First-principles data

Calculations on MgAl2SnO6 in R3 with OFR2 yield a formation energy from the elements of -2.60 eV per atom.
With DFT (LDA), we obtain for Mg$_{5}$Y in P4/mmm a formation energy from the elements of -0.04 eV per atom.
With DFT-HSE06, we obtain for Pb$_{2}$SnSe$_{3}$ in C2/m a formation energy from the elements of -0.54 eV per atom.
With BEEF-vdW, we obtain for Rh$_{2}$NiZn$_{3}$ in P-3m1 (remark: doubtful: it includes the strain energy of another functional's geometry) a formation energy from the elements of -0.34 eV per atom.
Calculations on ScAl$_{2}$N$_{3}$ in Cm with DFT-PBEsol yield a formation energy from the elements of -1.52 eV per atom.
Calculations on Co$_{2}$Ir$_{3}$Al$_{5}$ in C2/m with MACE-MPA-0 (machine-learned potential) yield a formation energy from the elements of -0.81 eV per atom.
With SCAN, we obtain for Au$_{2}$SiO$_{3}$ in Cc (remark: doubtful: it includes the strain energy of another functional's geometry) a formation energy from the elements of -1.30 eV per atom.
With DFT (LDA), we obtain for InAl2As2Sb in I-4m2 (remark: doubtful: it includes the strain energy of another functional's geometry) a formation energy from the elements of -0.28 eV per atom.
Calculations on Ta$_{3}$GeSi$_{5}$ in C2 with DFT-r2SCAN yield a formation energy from the elements of -0.39 eV per atom.
Calculations on RhPtNiGa in F-43m with DFT-PBEsol yield a formation energy from the elements of -0.37 eV per atom.
Calculations on Al6B2N2As5P in P1 with PET-OMat-S (machine-learned potential) yield a formation energy from the elements of -0.29 eV per atom.
Calculations on Cs2AgFeCl6 in Fm-3m with DFT-r2SCAN (remark: not the ground state) yield a formation energy from the elements of -1.56 eV per atom.